boron monoarsenide (BAs) in #194 by DFT-PBEsol → E_f 0.92 eV per atom
Cs2AgAuCd2Se4 in #12 by DFT-r2SCAN → E_f -0.86 eV per atom
magnesium sulphate (MgSO4) in #82 by DFT-r2SCAN → E_f -2.12 eV per atom [experiment: MgSO4 (phase not stated): formation enthalpy -1278 kJ/mol (298 K)]
KBrCl2 in #166 by DFT-r2SCAN → E_f -1.20 eV per atom
LaCuAs in #194 by DFT-HSE06 → E_f -1.10 eV per atom
VIr in #63 by DFT-r2SCAN → E_f -0.59 eV per atom
Tl2KGaF6 in #225 by SevenNet-l3i5 (machine-learned potential) → E_f -2.44 eV per atom
Hf3InN4 in #221 by DFT (LDA) → E_f -1.71 eV per atom